According to PBE, a neutral Si vacancy (V(Si)) (next to 4 Si) in GeSi3 (P2/m, No. 10) (32-atom supercell) (remark: doubtful: the moment doesn't fit the electron count, so bands are partly filled on this k-mesh) has a calculated gap between filled and empty levels of 0.000 eV.

According to PBEsol, Fe substituting for Ge (site 2 of 2) in SnGe2N4 (Cc) (25% Fe) has a calculated gap between filled and empty levels of 0.000 eV.

At the PBE level, substitutional C on the P site (C(P)) (next to 2 Al and 2 Ga) in Ga3Al3N4P2 (Cm, No. 8) (doped with 25% carbon) shows a calculated gap between filled and empty levels of 0.000 eV.

At the PBEsol level, substitutional Ag on the Cu site (Ag(Cu)) in chalcopyrite CuInS2 (I-42d, No. 122) (substituted fraction x = 1/8) shows a calculated gap between filled and empty levels of 0.025 eV and a calculated widest gap near the Fermi level of 0.253 eV. Experiment gives undoped CuInS2 (chalcopyrite, I-42d) a band gap of 1.55 eV (direct).

At the SCAN level, substitutional P on the S site (P(S)) in Hg2STe (P-4m2, No. 115) (doped at 1 in 8, biaxially strained by -0.5% in the (001) plane) shows a calculated gap between filled and empty levels of 0.000 eV.

At the AM05 level, substitutional Te on the As site (Te(As)) in Ba3NAs (Pm-3m, No. 221) (doped with 12.5% tellurium) shows a calculated gap between filled and empty levels of 0.000 eV.

At the r2SCAN level, Hf substituting for Zr (6-fold site) in Zr4Ru2N (Fd-3m) (1 in 16) shows a calculated gap between filled and empty levels of 0.000 eV.

At the PBEsol level, substitutional Bi on the Sn site (Bi(Sn)) in chalcopyrite CdSnP2 (I-42d, No. 122) (substituted fraction x = 1/8) shows a calculated gap between filled and empty levels of 0.000 eV.

According to r2SCAN, antiperovskite Sr3SnO has a calculated gap between filled and empty levels of 0.050 eV.

At the PBE0 level, a neutral Ge vacancy (V(Ge)) (site 4 of 5) in Ge5Si7 (P3m1, No. 156) (36-atom supercell) shows a calculated gap between filled and empty levels of 0.000 eV.

At the mBJ level, a neutral W vacancy (V(W)) in WMo2Si6 (C222, No. 21) (36-atom supercell) shows a calculated gap between filled and empty levels of 0.000 eV.

At the optB88-vdW level, substitutional C on the As site (C(As)) (site 2 of 5) in In6PAs5 (P3m1, No. 156) (substituted fraction x = 1/20) shows a calculated gap between filled and empty levels of 0.000 eV.

According to PBE, neutral Te on the Sb site (Te(Sb)) (site 3 of 4) in Sb4SeTe5 (P1, No. 1) (30-atom supercell) has a calculated gap between filled and empty levels of 0.000 eV.

According to HSE06, La at a substitutional site (La(Sr)) in fcc Sr (doped with 12.5% lanthanum) (remark: doubtful: the moment doesn't fit the electron count, so bands are partly filled on this k-mesh) has a calculated gap between filled and empty levels of 0.000 eV, a net spin moment of the cell of 1.5 μB and a largest spin moment on one atom of 0.698 μB.

According to mBJ, Ga2Al2AsSb3 (R3m, No. 160) has a calculated gap between filled and empty levels of 0.146 eV.

At the rev-vdW-DF2 level, substitutional As on the S site (As(S)) (site 3 of 4) in GeSb2S4 (R3m, No. 160) (substituted fraction x = 1/16) shows a calculated gap between filled and empty levels of 0.000 eV.

At the mBJ level, a neutral Al vacancy (V(Al)) in AlB2P3 (P3m1, No. 156) (24-atom supercell) shows a calculated gap between filled and empty levels of 0.000 eV.

According to PW91, a neutral Ge vacancy (V(Ge)) (site 3 of 3) in SiGe3 (P-6m2, No. 187) (32-atom supercell) has a calculated gap between filled and empty levels of 0.000 eV.

According to PBE, O substituting for F (site 5 of 6) in NaAgF2 (Pm) (16.7% O) has a calculated gap between filled and empty levels of 0.000 eV.

According to r2SCAN, substitutional As on the Ge site (As(Ge)) (site 3 of 7) in Ge7Si9 (P3m1, No. 156) (doped with 14.3% arsenic) has a calculated gap between filled and empty levels of 0.000 eV.

According to r2SCAN, RuAl2 (Fddd) has a calculated gap between filled and empty levels of 0.174 eV.

At the PBEsol level, PdPt3S4 (Fmmm, No. 69) shows a calculated gap between filled and empty levels of 0.145 eV.

According to r2SCAN, a neutral As vacancy (V(As)) (site 2 of 2) in Ga3PAs2 (P3m1, No. 156) (+0.5% biaxial strain in the (0001) plane (cubic {111}), 24-atom supercell) has a calculated gap between filled and empty levels of 0.000 eV.

At the AM05 level, a neutral Si vacancy in RuPtGeSi (P21) (32-atom cell) shows a calculated gap between filled and empty levels of 0.000 eV.

According to PBEsol, substitutional N on the O site (N(O)) (next to 3 Cd and 1 Zn) in CdZnO2 (P3m1, No. 156) (-2.4% biaxial strain in the (0001) plane (indexed on the ordered cell), 5.56% N doping) has a calculated gap between filled and empty levels of 0.000 eV.

At the PBE level, a neutral In vacancy (V(In)) in CuAu-ordered InGaSb2 (P-4m2, No. 115) (32-atom supercell) shows a calculated gap between filled and empty levels of 0.000 eV.

According to PBE, a neutral Pb vacancy (V(Pb)) (site 1 of 2) in PbSiC2 (P3m1, No. 156) (32-atom supercell) has a calculated gap between filled and empty levels of 0.000 eV.

At the PBEsol level, C substituting for N in Al2NP (P3m1) (1 in 9) shows a calculated gap between filled and empty levels of 0.000 eV.

At the r²SCAN+D4 level, InAs (Imm2, No. 44) (+2.25% biaxial strain in the (110) plane) shows a calculated gap between filled and empty levels of 0.000 eV.

According to PBE, neutral Co on the Cu site (Co(Cu)) in Li4CuCoO4 (P2/m, No. 10) (40-atom supercell) has a calculated gap between filled and empty levels of 0.000 eV and a calculated widest gap near the Fermi level of 0.209 eV.

According to rev-vdW-DF2, chalcopyrite CdGeAs2 (remark: doubtful: the k-points may have missed a band edge, or a crossing of bands) has a calculated gap between filled and empty levels of 0.195 eV.

At the LDA level, a neutral Ge vacancy (V(Ge)) (site 1 of 4) in Ge4Si (C2/m, No. 12) (30-atom supercell) shows a calculated gap between filled and empty levels of 0.000 eV.